DFT results

## PbHg2ZnS4 in I-42m
DFT (PBEsol) results
remark: doubtful
static dielectric constant: 16.5

## orthorhombic Sr2PbGeO4 in Pmm2, No. 25
DFT (PBEsol) results
remark: doubtful
static dielectric constant: 9.2

## Fr2TiCl6 in Fm-3m
DFT (PBEsol) results
static dielectric constant: 6.7

## monoclinic SnZn3Se2STe in Cm, No. 8
DFT (PBEsol) results
static dielectric constant: 15.8